DFT results

Compound; Symmetry; System; Method; Remark; Electron effective mass [electron masses]
AgLiCdSiSe3S; P1; -; r2SCAN meta-GGA; -; 0.21
ordered Mg₀.₅Cd₀.₂₅Hg₀.₂₅Te; P3m1; -; HSE06 hybrid DFT; -; 0.11
YNbN2O; Pmc21; -; HISS; doubtful; 1.02
Mg₃SSeSnTe₂; Cm; -; r2SCAN meta-GGA; -; 0.33
ordered Cd₀.₅Hg₀.₅BeTe₂; I4̄; -; DFT (PBEsol); doubtful; 0.15
ordered Cd₀.₄Hg₀.₂Zn₀.₄S; Cm; -; r2SCAN meta-GGA; -; 0.15
HfSn2S4Se2; C2/m; sheet, 3 layers; optB86b-vdW; -; 0.61
ordered Ga₀.₄Al₀.₆As₀.₂Sb₀.₈; Cm; -; DFT-LDA; -; 0.04
ordered Al₀.₆₂₅In₀.₂₅Ga₀.₁₂₅Sb₀.₅As₀.₅; P1; -; HISS+SOC; -; 0.30
BaSe₄TiZn; P4/nbm; -; r2SCAN meta-GGA; -; 1.23
NaLi2Ba3SbBi2; Amm2; -; DFT (PBEsol); -; 0.27
PtSnS; Pca21; -; HSE12; -; 0.22
CaMgMo₂O₈; P422; -; DFT (PBEsol); -; 1.84
Ba₄BrH₄I₃Se₄; Cm; -; DFT (PBEsol); doubtful; 0.70
CuGaSe₃Zr; Cmcm; -; r2SCAN meta-GGA; doubtful; 0.54
S₂Se₄Sn₂Zr; Cm; -; HLE17; -; 0.99
CdPb₅S₆; C2/m; -; DFT (PBEsol); doubtful; 0.20
BrHOSr; P6₃mc; -; r2SCAN+D3(BJ); -; 0.36
ordered In₀.₅Al₀.₃₇₅Ga₀.₁₂₅S₀.₇₅Se₀.₂₅; -; nanosheet; PBEsol+D3; -; 0.28
ThOHCl; R-3m; -; HISS; -; 2.11
As₄BeSi₂Zn; I4̄; -; GAM; doubtful; 0.25
O₆PbRa₂Te; Fm3̄m; -; r2SCAN meta-GGA; -; 0.37
Pb₆S₅Te; C2/m; -; OFR2; doubtful; 0.17
PoSbBr; P3m1; -; TASK; -; 0.15